Calculated properties

- BaCaFeN2 (space group #12): DFT-r2SCAN rms displacement of Ba along the a axis at 298 K 0.094 angstrom, Ba rms displacement from equilibrium along b, ⟨u_b²⟩^(1/2), at 298 K 0.091 angstrom, 298 K rms displacement ⟨u_c²⟩^(1/2) of barium atoms 0.100 angstrom, rms displacement of Ca along the a axis at 298 K 0.092 angstrom, Ca rms displacement from equilibrium along b, ⟨u_b²⟩^(1/2), at 298 K 0.091 angstrom, 298 K rms displacement ⟨u_c²⟩^(1/2) of calcium atoms 0.098 angstrom
- CuMn(PO4)2 (space group P21/m): r2SCAN+U rms displacement of P along the a axis at 298 K 0.091 angstrom, P rms displacement from equilibrium along b, ⟨u_b²⟩^(1/2), at 298 K 0.068 angstrom, 298 K rms displacement ⟨u_c²⟩^(1/2) of phosphorus atoms 0.073 angstrom, rms displacement of O along the a axis at 298 K 0.106 angstrom, O rms displacement from equilibrium along b, ⟨u_b²⟩^(1/2), at 298 K 0.101 angstrom, 298 K rms displacement ⟨u_c²⟩^(1/2) of oxygen atoms 0.102 angstrom
- 4H-NbSe2: r2SCAN+rVV10 298 K rms displacement ⟨u_c²⟩^(1/2) of niobium atoms 0.088 angstrom, rms displacement of Nb perpendicular to c at 298 K 0.074 angstrom, 298 K rms displacement ⟨u_c²⟩^(1/2) of selenium atoms 0.083 angstrom, rms displacement of Se perpendicular to c at 298 K 0.080 angstrom
- Y2B3C2 (space group Cmmm): DFT-r2SCAN rms displacement of Y along the a axis at 298 K 0.063 angstrom, Y rms displacement from equilibrium along b, ⟨u_b²⟩^(1/2), at 298 K 0.066 angstrom, 298 K rms displacement ⟨u_c²⟩^(1/2) of yttrium atoms 0.064 angstrom, rms displacement of B along the a axis at 298 K 0.080 angstrom, B rms displacement from equilibrium along b, ⟨u_b²⟩^(1/2), at 298 K 0.061 angstrom, 298 K rms displacement ⟨u_c²⟩^(1/2) of boron atoms 0.084 angstrom
- Ba2CuO2Br (space group R-3m): r2SCAN+rVV10 298 K rms displacement ⟨u_c²⟩^(1/2) of barium atoms 0.124 angstrom, rms displacement of Ba perpendicular to c at 298 K 0.106 angstrom, 298 K rms displacement ⟨u_c²⟩^(1/2) of copper atoms 0.109 angstrom, rms displacement of Cu perpendicular to c at 298 K 0.126 angstrom, 298 K rms displacement ⟨u_c²⟩^(1/2) of oxygen atoms 0.114 angstrom, rms displacement of O perpendicular to c at 298 K 0.127 angstrom
- hexagonal LaBr3 (space group #176): r2SCAN+rVV10 298 K rms displacement ⟨u_c²⟩^(1/2) of lanthanum atoms 0.094 angstrom, rms displacement of La perpendicular to c at 298 K 0.108 angstrom, 298 K rms displacement ⟨u_c²⟩^(1/2) of bromine atoms 0.114 angstrom, rms displacement of Br perpendicular to c at 298 K 0.116 angstrom
- La2InSbO7 (space group #74): DFT-r2SCAN rms displacement of Sb along the a axis at 298 K 0.053 angstrom, Sb rms displacement from equilibrium along b, ⟨u_b²⟩^(1/2), at 298 K 0.053 angstrom, 298 K rms displacement ⟨u_c²⟩^(1/2) of antimony atoms 0.054 angstrom, rms displacement of O along the a axis at 298 K 0.081 angstrom, O rms displacement from equilibrium along b, ⟨u_b²⟩^(1/2), at 298 K 0.078 angstrom, 298 K rms displacement ⟨u_c²⟩^(1/2) of oxygen atoms 0.079 angstrom
- Mg5NiO6 (space group #12): r2SCAN+U rms displacement of O along the a axis at 298 K 0.063 angstrom, O rms displacement from equilibrium along b, ⟨u_b²⟩^(1/2), at 298 K 0.063 angstrom, 298 K rms displacement ⟨u_c²⟩^(1/2) of oxygen atoms 0.063 angstrom
- BaMnP2S8 (space group #147): DFT-r2SCAN 298 K rms displacement ⟨u_c²⟩^(1/2) of barium atoms 0.120 angstrom, rms displacement of Ba perpendicular to c at 298 K 0.122 angstrom, 298 K rms displacement ⟨u_c²⟩^(1/2) of manganese atoms 0.092 angstrom, rms displacement of Mn perpendicular to c at 298 K 0.080 angstrom, 298 K rms displacement ⟨u_c²⟩^(1/2) of phosphorus atoms 0.098 angstrom, rms displacement of P perpendicular to c at 298 K 0.082 angstrom
- K2NbF7 (space group #14): DFT-r2SCAN rms displacement of K along the a axis at 298 K 0.148 angstrom, K rms displacement from equilibrium along b, ⟨u_b²⟩^(1/2), at 298 K 0.143 angstrom, 298 K rms displacement ⟨u_c²⟩^(1/2) of potassium atoms 0.142 angstrom, rms displacement of Nb along the a axis at 298 K 0.111 angstrom, Nb rms displacement from equilibrium along b, ⟨u_b²⟩^(1/2), at 298 K 0.109 angstrom, 298 K rms displacement ⟨u_c²⟩^(1/2) of niobium atoms 0.110 angstrom
- LiFeO2 (space group Pna21): r2SCAN+U rms displacement of O along the a axis at 298 K 0.086 angstrom, O rms displacement from equilibrium along b, ⟨u_b²⟩^(1/2), at 298 K 0.086 angstrom, 298 K rms displacement ⟨u_c²⟩^(1/2) of oxygen atoms 0.090 angstrom
- alpha-Co2P2O7 (space group P21/c): r2SCAN+U rms displacement of O along the a axis at 298 K 0.088 angstrom, O rms displacement from equilibrium along b, ⟨u_b²⟩^(1/2), at 298 K 0.086 angstrom, 298 K rms displacement ⟨u_c²⟩^(1/2) of oxygen atoms 0.095 angstrom
- Rb2MnCrS4 (space group #70): r2SCAN+rVV10 rms displacement of Rb along the a axis at 298 K 0.179 angstrom, Rb rms displacement from equilibrium along b, ⟨u_b²⟩^(1/2), at 298 K 0.164 angstrom, 298 K rms displacement ⟨u_c²⟩^(1/2) of rubidium atoms 0.151 angstrom, rms displacement of Mn along the a axis at 298 K 0.101 angstrom, Mn rms displacement from equilibrium along b, ⟨u_b²⟩^(1/2), at 298 K 0.139 angstrom, 298 K rms displacement ⟨u_c²⟩^(1/2) of manganese atoms 0.163 angstrom
- Sr2ZnAs2 (space group Ibam): r2SCAN+rVV10 rms displacement of As along the a axis at 298 K 0.102 angstrom, As rms displacement from equilibrium along b, ⟨u_b²⟩^(1/2), at 298 K 0.096 angstrom, 298 K rms displacement ⟨u_c²⟩^(1/2) of arsenic atoms 0.092 angstrom
- BaSnSi2O6 (space group Cmcm): DFT-r2SCAN rms displacement of Ba along the a axis at 298 K 0.088 angstrom, Ba rms displacement from equilibrium along b, ⟨u_b²⟩^(1/2), at 298 K 0.088 angstrom, 298 K rms displacement ⟨u_c²⟩^(1/2) of barium atoms 0.082 angstrom, rms displacement of Sn along the a axis at 298 K 0.076 angstrom, Sn rms displacement from equilibrium along b, ⟨u_b²⟩^(1/2), at 298 K 0.078 angstrom, 298 K rms displacement ⟨u_c²⟩^(1/2) of tin atoms 0.083 angstrom
- LaCuTe2 (space group #14): r2SCAN+rVV10 rms displacement of La along the a axis at 298 K 0.108 angstrom, La rms displacement from equilibrium along b, ⟨u_b²⟩^(1/2), at 298 K 0.091 angstrom, 298 K rms displacement ⟨u_c²⟩^(1/2) of lanthanum atoms 0.100 angstrom, rms displacement of Cu along the a axis at 298 K 0.128 angstrom, Cu rms displacement from equilibrium along b, ⟨u_b²⟩^(1/2), at 298 K 0.141 angstrom, 298 K rms displacement ⟨u_c²⟩^(1/2) of copper atoms 0.126 angstrom
- NbGe2 (space group P6422): DFT-r2SCAN 298 K rms displacement ⟨u_c²⟩^(1/2) of niobium atoms 0.055 angstrom, rms displacement of Nb perpendicular to c at 298 K 0.058 angstrom, 298 K rms displacement ⟨u_c²⟩^(1/2) of germanium atoms 0.063 angstrom, rms displacement of Ge perpendicular to c at 298 K 0.071 angstrom
- Bi6TeO12 (space group #148): r2SCAN+rVV10 298 K rms displacement ⟨u_c²⟩^(1/2) of bismuth atoms 0.082 angstrom, rms displacement of Bi perpendicular to c at 298 K 0.083 angstrom, 298 K rms displacement ⟨u_c²⟩^(1/2) of tellurium atoms 0.061 angstrom, rms displacement of Te perpendicular to c at 298 K 0.079 angstrom, 298 K rms displacement ⟨u_c²⟩^(1/2) of oxygen atoms 0.096 angstrom, rms displacement of O perpendicular to c at 298 K 0.110 angstrom
- Ag2MnP2S6 (space group C2/c): r2SCAN+rVV10 rms displacement of Ag along the a axis at 298 K 0.125 angstrom, Ag rms displacement from equilibrium along b, ⟨u_b²⟩^(1/2), at 298 K 0.126 angstrom, 298 K rms displacement ⟨u_c²⟩^(1/2) of silver atoms 0.319 angstrom, rms displacement of Mn along the a axis at 298 K 0.115 angstrom, Mn rms displacement from equilibrium along b, ⟨u_b²⟩^(1/2), at 298 K 0.109 angstrom, 298 K rms displacement ⟨u_c²⟩^(1/2) of manganese atoms 0.132 angstrom
- AgScZrS4 (space group Imma): DFT-r2SCAN rms displacement of Zr along the a axis at 298 K 0.094 angstrom, Zr rms displacement from equilibrium along b, ⟨u_b²⟩^(1/2), at 298 K 0.114 angstrom, 298 K rms displacement ⟨u_c²⟩^(1/2) of zirconium atoms 0.098 angstrom, rms displacement of S along the a axis at 298 K 0.096 angstrom, S rms displacement from equilibrium along b, ⟨u_b²⟩^(1/2), at 298 K 0.100 angstrom, 298 K rms displacement ⟨u_c²⟩^(1/2) of sulfur atoms 0.095 angstrom
- Ag2CuTaTe4 (space group P-42m): r2SCAN+rVV10 298 K rms displacement ⟨u_c²⟩^(1/2) of silver atoms 0.158 angstrom, rms displacement of Ag perpendicular to c at 298 K 0.146 angstrom, 298 K rms displacement ⟨u_c²⟩^(1/2) of copper atoms 0.115 angstrom, rms displacement of Cu perpendicular to c at 298 K 0.144 angstrom, 298 K rms displacement ⟨u_c²⟩^(1/2) of tantalum atoms 0.099 angstrom, rms displacement of Ta perpendicular to c at 298 K 0.103 angstrom
- YMg2Cr3S8 (space group #166): DFT-r2SCAN 298 K rms displacement ⟨u_c²⟩^(1/2) of yttrium atoms 0.085 angstrom, rms displacement of Y perpendicular to c at 298 K 0.105 angstrom, 298 K rms displacement ⟨u_c²⟩^(1/2) of magnesium atoms 0.100 angstrom, rms displacement of Mg perpendicular to c at 298 K 0.095 angstrom, 298 K rms displacement ⟨u_c²⟩^(1/2) of chromium atoms 0.083 angstrom, rms displacement of Cr perpendicular to c at 298 K 0.079 angstrom
- PbCu3V2O8Cl2 (space group Ibam): DFT-r2SCAN rms displacement of Pb along the a axis at 298 K 0.139 angstrom, Pb rms displacement from equilibrium along b, ⟨u_b²⟩^(1/2), at 298 K 0.093 angstrom, 298 K rms displacement ⟨u_c²⟩^(1/2) of lead atoms 0.123 angstrom, rms displacement of Cu along the a axis at 298 K 0.091 angstrom, Cu rms displacement from equilibrium along b, ⟨u_b²⟩^(1/2), at 298 K 0.108 angstrom, 298 K rms displacement ⟨u_c²⟩^(1/2) of copper atoms 0.077 angstrom
- Rb3CeAc2S6 (space group #12): r2SCAN+rVV10 rms displacement of Rb along the a axis at 298 K 0.140 angstrom, Rb rms displacement from equilibrium along b, ⟨u_b²⟩^(1/2), at 298 K 0.139 angstrom, 298 K rms displacement ⟨u_c²⟩^(1/2) of rubidium atoms 0.120 angstrom, rms displacement of Ce along the a axis at 298 K 0.086 angstrom, Ce rms displacement from equilibrium along b, ⟨u_b²⟩^(1/2), at 298 K 0.086 angstrom, 298 K rms displacement ⟨u_c²⟩^(1/2) of cerium atoms 0.103 angstrom